Au<sub>6</sub>Ga<sub>2</sub>Sn [C2/m] | DFT (r2SCAN) | Ga-site V<sub>zz</sub>: 4.61 ×10²¹ V/m² | (V<sub>xx</sub> − V<sub>yy</sub>)/V<sub>zz</sub> at the Ga site: 0.31 | abs(C<sub>Q</sub>) for Ga: 19.0 MHz | frequency of the uppermost Ga NQR line: 9.67 MHz | Sn-site V<sub>zz</sub>: 19.5 ×10²¹ V/m² | (V<sub>xx</sub> − V<sub>yy</sub>)/V<sub>zz</sub> at the Sn site: 0.21